Computed values

Calculations on Ba2PdGa4Ge3 (P-4m2) with r²SCAN yield a V/N of 22 A^3/atom. With r2SCAN+rVV10, we obtain for Rb2CaSn2S4 (C2/m) an electron DOS mass mde of 0.91 mₑ, an effective DOS Nc (T = 300 K) of 2.2e+19 cm⁻³, an energy separation between the two lowest conduction bands of 0.58 eV, an effective mass (holes) of 0.70 mₑ, a hole DOS effective mass of 3.3 mₑ and an effective density of states for holes at T = 300 K of 1.5e+20 cm⁻³. Calculations on LaIrAs (I41md) with r²SCAN yield an As 4s orbital occupancy per atom of 1.5, a centre of gravity of the occupied As 4s states with respect to the Fermi energy of -11.60 eV, an As 4p orbital occupancy per atom of 3.6 and a centre of gravity of the occupied As 4p states with respect to the Fermi energy of -3.82 eV. With r²SCAN, we obtain for lanthanum oxyselenide (P-3m1) a modulus of rigidity (G) of 50.4 GPa, a Young's modulus of 129 GPa, a Poisson coefficient of 0.28, a mass per unit volume of 6.20 g/cm3, an incompressibility K of 97.5 GPa and a universal elastic anisotropy (AU) of 0.16. With r²SCAN, we obtain for Ca2Ir4ZnSi3 (P-4m2) a Ca 3d contribution to N(EF) in states per eV per Ca atom of 0.22, an Ir 5d contribution to N(EF) in states per eV per Ir atom of 0.29, a Zn 3d contribution to N(EF) in states per eV per Zn atom of 0.014 and a Si 3p contribution to N(EF) in states per eV per Si atom of 0.27. Calculations on WRh2Pt4 (C2/m) with r²SCAN yield an ωp of 4.14 eV, a Fermi-surface rms average of vF of 3.56 ×10⁵ m/s, a product of electrical resistivity ρ and carrier mean free path λ of 11.4 ×10⁻¹⁶ Ω m², a ħω_p,min of 3.80 eV, an ωp,max of 4.45 eV and a ρλ along the most favorable axis of 10.1 ×10⁻¹⁶ Ω m². Calculations on Tm2Pd2Pb (P4/mbm) with r²SCAN yield a reflectance at a wavelength of 450 nm of 53 %, a reflectance at a wavelength of 550 nm of 53 %, a reflectance at a wavelength of 633 nm of 53 % and a reflectance at a wavelength of 650 nm of 54 %. With r²SCAN, we obtain for Rb3Cr(O2)4 (I-42m) an EFG tensor eigenvalue Vzz for Cr of -1.31 ×10²¹ V/m², a η of the EFG at Cr of 0.00, a Cr quadrupolar coupling magnitude of 4.77 MHz and a highest pure quadrupole resonance frequency of chromium of 2.38 MHz. Calculations on Th11Ru12C18 (I-43m) with r²SCAN yield a C 2p orbital occupancy per atom of 3.0 and a centre of gravity of the occupied C 2p states with respect to the Fermi energy of -4.28 eV. With r2SCAN+rVV10, we obtain for K4Y3SbSe8 (R-3m) a K 3p orbital occupancy per atom of 6.0, a band center ε_3p − E_VBM of occupied K states of -13.50 eV, an Y 4d orbital occupancy per atom of 1.7, a Sb 5s orbital occupancy per atom of 1.9, a band center ε_5s − E_VBM of occupied Sb states of -7.75 eV and a Sb 5p orbital occupancy per atom of 2.3. With r²SCAN, we obtain for Mo5Ge3 (I4/mcm) (remark: metallic, and in good metals electrons carry most of the heat) a bulk/shear modulus ratio of 2.19, a longitudinal wave speed cL of 6.22 km/s, a shear wave velocity of 3.31 km/s, an average sound velocity of 3.70 km/s, a Debye temperature of 447 K and a glass limit of κ_lat of 1.2 W m⁻¹ K⁻¹. Calculations on ScRuSi2 (Pnma) with r²SCAN (remark: metallic, and in good metals electrons carry most of the heat) yield a bulk/shear modulus ratio of 1.71, a longitudinal wave speed cL of 6.69 km/s, a shear wave velocity of 3.84 km/s, an average sound velocity of 4.26 km/s, a Debye temperature of 510 K and a glass limit of κ_lat of 1.3 W m⁻¹ K⁻¹.